Ba₂SmCu₃O₇ (space group Pmmm, orthorhombic), -3% equibiaxial strain in (001) by HSE06 => net magnetic moment 0.4 μB/atom
NbV₃Se₈ (space group C2/m, monoclinic) by LDA => net magnetic moment 0.3 μB/atom
Cr₆WO₁₂ (space group R3̄, rhombohedral) by r²SCAN => net magnetic moment 0.9 μB/atom
Ca₂FeSbO₆ (space group P2₁/m, monoclinic) by HSE03 (remark: not the ground state) => net magnetic moment 0.5 μB/atom